IGZO (InGaZnO4) (space group P2/m, monoclinic), antisite Zn on the Ga sublattice (Zn_Ga), Ga and Zn ordered in rows, charge -1, atom: O with 1 Ga at 1.86 Å and 3 Zn at 1.95 to 2.21 Å, 2.0 Å from the defect / HSE06 ΔSCF on r²SCAN geometries (remark: such values missed their lab check) / O 1s XPS chemical shift vs. the equivalent site in the defect-free crystal -0.82 eV / ΔEB(O 1s) relative to the perfect-crystal O site average -0.55 eV